DFT results

collision-limit rate theory on ωB97M-V//ωB97X-D3(BJ) gives the gas-phase ligand exchange ScCp2Cl + Zn(C2H5)2 → Sc(C2H5)Cp2 + Zn(C2H5)Cl (remark: not checked against measurements; no saddle was found, and the real rate may be far lower) an upper bound on log₁₀(k∞/k_coll) at 100 °C of -9.1, an upper bound on log₁₀(k∞/k_coll) at 200 °C of -7.4, an upper bound on log₁₀(k∞/k_coll) at 300 °C of -6.2 and an upper bound on log₁₀(k∞/k_coll) at 400 °C of -5.4. collision-limit rate theory on ωB97M-V//ωB97X-D3(BJ) gives the gas-phase formation of NbClI4 and Al(CH3)2I from NbI5 and Al(CH3)2Cl via ligand exchange (remark: not checked against measurements; no saddle was found, and the real rate may be far lower; one step's saddle wasn't found in DFT) an upper bound on log₁₀(k∞/k_coll) at 100 °C of -0.2, an upper bound on log₁₀(k∞/k_coll) at 200 °C of -0.2, an upper bound on log₁₀(k∞/k_coll) at 300 °C of -0.2 and an upper bound on log₁₀(k∞/k_coll) at 400 °C of -0.1. collision-limit rate theory on ωB97M-V//ωB97X-D3(BJ) gives the gas-phase protolysis ScCp2Cl + HBr → ScCp2Br + HCl (remark: this method missed its lab check on rates; no saddle was found, and the real rate may be far lower) an upper bound on log₁₀(k∞/k_coll) at 100 °C of -0.2, an upper bound on log₁₀(k∞/k_coll) at 200 °C of -0.2, an upper bound on log₁₀(k∞/k_coll) at 300 °C of -0.3 and an upper bound on log₁₀(k∞/k_coll) at 400 °C of -0.3.